Calculated properties

Cu4Zn2Si2TeSe7 (P1, no. 1) by LDA (remark: doubtful: it includes the strain energy of another functional's geometry) → enthalpy of mixing ΔH_mix from the P1 end members Cu2ZnSiTe4 and Cu2ZnSiSe4 7.309 meV atom⁻¹